Calculated properties

ordered Sr0.5Ca0.5Mg [P4/mmm] was studied in r²SCAN, where its wavelength (dip in reflectance) equals 580 nm and its reflectance (dip in reflectance) equals 56 %.

ordered Sn0.5Ge0.5Te [R-3m] was studied in r²SCAN+rVV10, where its mean Bader basin volume (Sn) equals 25.2 Å³, its mean Bader basin volume (Ge) equals 20.6 Å³ and its mean Bader basin volume (Te) equals 35.0 Å³.

Sc2Pd5Ag intermetallic [Pbam] was studied in r²SCAN, where its plasma frequency equals 4.04 eV, its rms Fermi velocity equals 6.75 ×10⁵ m/s, its resistivity times mean free path equals 21.6 ×10⁻¹⁶ Ω m², its lowest plasma frequency equals 3.73 eV, its highest plasma frequency equals 4.19 eV and its resistivity times mean free path along best axis equals 20.6 ×10⁻¹⁶ Ω m².

Within r²SCAN, Y4AsP2Se [P2/m] is found to have a bulk modulus of 87 GPa.

Within r²SCAN, Zr5Si2Te [I4/mcm] is found to have a states at the Fermi level per eV per atom of its element (Zr 4d) of 0.87, a states at the Fermi level per eV per atom of its element (Si 3p) of 0.14, a states at the Fermi level per eV per atom of its element (Te 5s) of 0.014 and a states at the Fermi level per eV per atom of its element (Te 5p) of 0.045.

platinum ruthenium oxide (PtRuO4) [Cmmm] was studied in r²SCAN, where its log moment slope with log volume equals 0.71 and its hydrostatic bulk modulus equals 260 GPa.

Ba4Sr5 intermetallic [P63/mcm] was studied in r²SCAN, where its formation energy equals 0.0 eV per atom.

Within r²SCAN, palladium gold boride (Pd3Au2B) [Immm] is found to have a permittivity at 633 nm (ε1) of -5.5 and a permittivity at 633 nm (ε2) of 14.

Y8Pt3Te4S [R-3m] was studied in r²SCAN+rVV10, where its states at Fermi level with spin-orbit coupling equals 0.59 per eV per atom.

Within r²SCAN+rVV10, LiBaLaTe3 [Cmcm] is found to have a mean Bader charge (Li) of 0.87 e, a mean Bader charge (Ba) of 1.44 e, a mean Bader charge (La) of 1.74 e and a mean Bader charge (Te) of -1.35 e.

Sc6CSe5 [C2/m] was studied in r²SCAN, where its elastic constant (C11) equals 159 GPa, its elastic constant (C12) equals 49.7 GPa, its elastic constant (C13) equals 57.1 GPa, its elastic constant (C22) equals 151 GPa, its elastic constant (C23) equals 54.3 GPa and its elastic constant (C33) equals 156 GPa.

cesium silver scandium fluoride (Cs3Ag2ScF9) [P-3m1] was studied in r²SCAN, where its mean Bader basin volume (Cs) equals 31.6 Å³, its mean Bader basin volume (Ag) equals 16.6 Å³, its mean Bader basin volume (Sc) equals 8.1 Å³ and its mean Bader basin volume (F) equals 14.5 Å³.

Within r²SCAN+U+rVV10 shifted to the HSE06 gap, K2MoBr4Cl2 [C2/m] is found to have a refractive index at 589 nm (at 38° from c) of 2.21, a refractive index at 589 nm (at 21° from b) of 2.29 and a refractive index at 589 nm (at 5° from a) of 2.63.

Within r²SCAN, EuSb2O4Cl [P4/mmm] is found to have a distance to the next valence band of its spin of 0.00 eV.

Within r²SCAN, iron phosphide (FeP4) [C2/c] is found to have a calculated least direct gap of 1.09 eV. Experiment gives FeP4 (monoclinic, P21/c) a band gap of 0.32 eV (300 K, thermal gap, twice the resistivity activation energy, resistivity vs temperature).

strontium indium titanium oxide (Sr3InTi2O9) [P-3m1] was studied in HSE, where its calculated band gap equals 0.0 eV.

Ti2IrGa intermetallic [Cmmm] was studied in r²SCAN, where its magnetic moment equals 0.0 μB per atom.

Within r²SCAN, K2CdPdF6 [Fm-3m] is found to have a mean Bader charge (K) of 0.91 e, a mean Bader charge (Cd) of 1.50 e, a mean Bader charge (Pd) of 1.30 e and a mean Bader charge (F) of -0.77 e.

ThNiSiH [P3m1] was studied in r²SCAN, where its permittivity at 633 nm (ε1) equals 7.6 and its permittivity at 633 nm (ε2) equals 12.

Within r²SCAN, AuCu3-type PrSn3 is found to have a unscreened plasma energy of free electrons of 7.30 eV, a lowest plasmon of 13.68 eV, a plasmonic quality −ε1/ε2 at 633 nm of 0.85, a sunlight absorbed by an opaque piece of 24 %, a daylight through a 10 nm film of 17 % and a mean interband ε2 from 800 to 2500 nm of 44.

MgAu6Zn5 intermetallic [Cmmm] was studied in r²SCAN, where its states at the Fermi level per eV per atom of its element (Au 5d) equals 0.049 and its states at the Fermi level per eV per atom of its element (Zn 3d) equals 0.004.

Sc2MgRh4Ga intermetallic [R-3m] was studied in r²SCAN, where its colour CIELAB (L*) equals 74, its colour CIELAB (a*) equals 7, its colour CIELAB (b*) equals 3 and its colour CIELAB (C*) equals 8.

Within r²SCAN, Mn3Co [P4/mmm] is found to have a unscreened plasma energy of free electrons of 3.65 eV, a least unscreened plasma energy over polarisations of 3.52 eV, a lowest plasmon of 14.71 eV, a sunlight absorbed by an opaque piece of 46 %, a daylight through a 10 nm film of 16 % and a width of hyperbolic range of 0.00 eV.

Within r²SCAN+rVV10, C17H11N3O3 [P21] is found to have an electrons per atom (filled shells, N 2p) of 3.3 and a band centre from the valence band top (filled shells, N 2p) of -4.23 eV.

Within r²SCAN, titanium indium boride (Ti2InB2) [Cmmm] is found to have a nearest neighbours (B–B) of 1.72 Å, a nearest neighbours (Ti–B) of 2.29 Å and a nearest neighbours (In–B) of 2.77 Å.

CsRbCN2 [Cm] was studied in r²SCAN shifted to the HSE06 gap, where its refractive index at long wavelengths equals 1.75, its electronic permittivity equals 3.06, its refractive index at 589 nm equals 1.79, its birefringence at long wavelengths equals 0.361, its birefringence at 589 nm equals 0.403 and its Abbe number equals 28.

Tl2UTe2Br2 [P-1] was studied in r²SCAN+rVV10, where its electron mass within layers equals 7.7 m_e, its electron density of states mass equals 8.7 m_e, its effective density of conduction states at 300 K equals 6.5e+20 per cm³, its distance to the next conduction band of its spin equals 0.00 eV, its hole mass equals 5.3 m_e and its hole mass within layers equals 3.7 m_e.

cesium titanium vanadium bromide (CsTiVBr6) [C2] was studied in r²SCAN+U+rVV10, where its energy above hull equals 57 meV/atom and its density equals 3.69 g/cm³.

Within r²SCAN, La2Pt4AlSn3 [P-4m2] is found to have a quadrupole coupling size (Al) of 3.39 MHz and a highest NQR line (Al) of 1.02 MHz.

Tb2CoGa8 intermetallic [P4/mmm] was studied in r²SCAN, where its interband ε2 (3 eV) equals 19 and its interband ε2 (5 eV) equals 7.1.

CsNpGe2Br8 [R-3] was studied in r²SCAN+rVV10, where its site moments (Np) equals 3.74 μB.

Cs3Bi2 intermetallic [C2/c] was studied in r²SCAN+rVV10, where its interband ε2 (0.5 eV) equals 3.1, its interband ε2 (0.75 eV) equals 0.38, its interband ε2 (1 eV) equals 0.99, its interband ε2 (1.25 eV) equals 3.7, its interband ε2 (1.5 eV) equals 4.0 and its interband ε2 (2 eV) equals 1.9.